Simulation summary

SevenNet-0 (machine-learned potential) predicts that chromium tantalate (CrTaO$_4$) in I4$_1$md, no. 109 ((001) plane strained biaxially by +3%, remaining dimensions unchanged) has an E$_{strained}$ − E$_{unstrained}$ of 25.23 meV per atom and a direction-averaged in-plane stress σ$_{ip}$ (positive for tension) of 10.95 GPa.